DFT results

## ferroelectric Pca2_1 Hf$_{0.5}$Zr$_{0.5}$O$_2$(001) film sandwiched between Mo(110) electrodes under short-circuit conditions, 8 cation planes thick, ordered alloy, bcc Mo strained to fit the film, abrupt single-domain model, polarization counted from cubic fluorite, with Ti in place of the metal of the electrode's first plane at its top interface, at the top electrode
LDA on r2SCAN+rVV10 geometries results
remark: the same calculation in r2SCAN+rVV10 missed its lab check; a band edge is near the Fermi level in r2SCAN+rVV10, so carriers may spill into the film; electrons in the film probably pin an interface's barrier; includes any change in the interface's bonding
n-type SBH difference between polarization states (away from minus toward the electrode): 0.61 eV

## MFM capacitor at V = 0 (film: Pca21 HfO$_2$ (001), both electrodes: WN (0001) with N termination), monodomain ferroelectric 8 cation layers thick, NiAs-phase WN strained to be commensurate with it, sharp interfaces, zero of polarization at cubic fluorite
LDA on r2SCAN+rVV10 geometries results
remark: the same calculation in r2SCAN+rVV10 missed its lab check; the electrode is strained by up to 6.7%; an electrode reconstructed; includes any change in the interface's bonding
n-type SBH difference between polarization states (away from minus toward the electrode): -2.93 eV

## short-circuited Ir(111)/Hf$_{0.5}$Zr$_{0.5}$O$_2$(111)/Ir(111) capacitor with the film in the ferroelectric Pca2_1 phase, 6 cation planes thick, ordered alloy, fcc Ir strained to fit the film, abrupt single-domain model, polarization counted from cubic fluorite, with 1 O added for each outermost cation at its top interface, at the top electrode
PBEsol on r2SCAN+rVV10 geometries results
remark: the same calculation in r2SCAN+rVV10 missed its lab check; includes any change in the interface's bonding
n-type SBH difference between polarization states (away from minus toward the electrode): 0.09 eV

## ferroelectric Pca2_1 Hf$_{0.5}$Zr$_{0.5}$O$_2$(001) film sandwiched between W(110) electrodes under short-circuit conditions, 8 cation planes thick, ordered alloy, bcc W strained to fit the film, abrupt single-domain model, polarization counted from cubic fluorite, with 1 O added for each outermost cation at its top interface, at the bottom electrode
PBEsol on r2SCAN+rVV10 geometries results
remark: the same calculation in r2SCAN+rVV10 missed its lab check; includes any change in the interface's bonding
n-type SBH difference between polarization states (away from minus toward the electrode): -0.51 eV